First-principles data

Compound & Symmetry & Case & Method & Remark & Result \\
\hline
COOH adsorbed on Mo(110) with an F precoverage of 7.1 nm⁻² & - & surface cell area 1.12 nm² & rev-vdW-DF2 & - & net Bader charge of the adsorbate -0.82 e; adsorption-induced work function change -0.12 eV; highest adsorbate normal-mode frequency (harmonic approximation) 3529 1/cm \\
polar orthorhombic (Pca21) HfO2 with Gd on 3.12% of the cation sites and Ta on 3.12% of the cation sites & - & stress-free, one quasi-random Hf30GdTaO64 cell, single domain, axis 1 the long one and 3 along the polarization as counted from fluorite & r²SCAN+rVV10 & not checked against measurements & 33 component of the piezoelectric strain tensor d -2.2 pm/V; 31 component of the piezoelectric strain tensor d -2.8 pm/V; 32 component of the piezoelectric strain tensor d -1.8 pm/V; 15 component of the piezoelectric strain tensor d -2.4 pm/V; 24 component of the piezoelectric strain tensor d 6.8 pm/V; d33,f (clamped film, along c) -3.66 pm/V \\
the Σ75 (7-51)[11-2] symmetric tilt grain boundary in fcc Au & - & - & RPBE & not checked against measurements; a lower structure may exist; the work of separation may be too high; may not be converged; may depend on the cell's size; the boundary is a wide layer & interfacial work of separation 1.10 J/m^2 \\
hydrogen interstitial defect in amorphous In-Ga-Zn oxide of metal composition In:Ga:Zn = 5:1:6 & - & charge -1 (hydroxyl), O–In bond lengths 2.26, 2.37 and 2.39 Å, H to next O 1.93 Å & r²SCAN & a learned potential made the glass; this method's wavenumbers just missed their lab check & harmonic O–H bond-stretching wavenumber 3572 1/cm; oxygen–hydrogen bond length 0.973 Å; Bader charge of the hydrogen atom 0.58 e \\
O$_{2}$* → 2 O* on acac-precovered Ru(0001) (2.5 acac/nm²) & - & 1.59 nm² cell, acac: acetylacetonate & harmonic transition-state theory on optB88-vdW//rev-vdW-DF2 & the same calculation in rev-vdW-DF2 missed its lab check on clean surfaces' barriers; the barrier may be far too high, as the top wasn't joined to the reactant; any barrier to entering the layer is left out; no saddle, as the path falls straight to the products & log10(s$_{r}$) at 300 °C, with s$_{r}$ the reactive sticking coefficient without blocking by the layer 0.0 \\
orthorhombic disilicon dinitride oxide & Cmc2$_{1}$ & fluorine incorporated on the oxygen sublattice neighboring phosphorus incorporated on the silicon sublattice, defect charge of 0 & r²SCAN & such values missed their lab check & N 1s XPS binding energy shift from the pristine host (initial-state approximation, one atom 1.7 Å away from the defect center) 0.28 eV; N 1s binding energy shift from the defect-free crystal in the initial-state approximation, for one atom 1.8 Å from the defect centre (lower value of 2 site types at this distance) 0.07 eV; N 1s BE shift vs. defect-free bulk in the initial-state approximation (single atom 1.8 Å from the defect centre, higher-valued of 2 environments at this distance) 0.28 eV; N 1s XPS binding energy shift from the pristine host (initial-state approximation, one atom 3.8 Å away from the defect center) 0.01 eV; N 1s XPS binding energy shift from the pristine host (initial-state approximation, one atom 3.9 Å away from the defect center) 0.03 eV; O 1s XPS binding energy shift from the pristine host (initial-state approximation, one atom 3.9 Å away from the defect center) -0.18 eV \\
the product complex of the gas-phase ligand exchange TiI4 + Al(N(CH3)2)3 → Ti(N(CH3)2)I3 + Al(N(CH3)2)2I & - & singlet & ωB97M-V//ωB97X-D3(BJ) & not checked against measurements & 298 K enthalpy referenced to the isolated reactants -171.2 kJ mol⁻¹ \\
wurtzite-structure ZnO with 33.3% of its cation sites occupied by Ca & - & cell and ions relaxed to zero stress, single Zn$_{32}$Ca$_{16}$O$_{48}$ SQS cell & HSE & not checked against measurements & a-axis length 3.435 Å; cell parameter c 5.271 Å \\
gas-phase dissociation ScH(vinyl)2⁺ (rearranged) → ScH(vinyl)⁺ + C2H3 & - & - & ωB97M-V//ωB97X-D3(BJ) & not checked against measurements & energy of dissociation at 0 K 3.76 eV \\
Zn-site-doped InGaZnO$_{4}$ (R3m, Nb/(Nb + Zn) = 6.25 at.%, N_Nb = 7.7×10²⁰ cm⁻³) & - & layered Ga/Zn ordering, periodically repeated neutral impurities, r2SCAN lattice of the pure host crystal, spin-orbit coupling not included & LAK on r²SCAN geometries & not checked against measurements; dopant states pin the Fermi level, so the carrier count is an estimate & mean energy of the minority-spin Nb d level in the conduction band (above the valence band edge) 5.55 eV; bottom of the minority-spin Nb d level in the conduction band (above the valence band edge) 5.29 eV; top of the minority-spin Nb d level in the conduction band (above the valence band edge) 5.91 eV; electron filling of the minority-spin niobium d level within the conduction band 0.0 %; share on Nb of the minority-spin Nb d level in the conduction band 49 % \\
WF$_{4}$(NCO)⁺ + F + 2e⁻ channel in electron ionization of gaseous WF$_{5}$(NCO) & - & - & PBE0-D3(BJ)//ωB97X-D3(BJ) & not checked against measurements & thermodynamic threshold energy at 0 K 13.10 eV \\
cubic iridium & Fm-3m & densely packed step exposing a triangular microfacet (step B) on the (111) facet, stepped (331) face without reconstruction, monolayer steps, 5.5 Å terrace width, 11-coordinate Ir atom counting bonds up to 3.25 Å & GGA-PBEsol & - & outward relaxation perpendicular to the vicinal surface relative to the bulk-terminated position 0.06 Å; average bond length change relative to bulk 0.0 %; occupied d-band center relative to the Fermi level -3.61 eV \\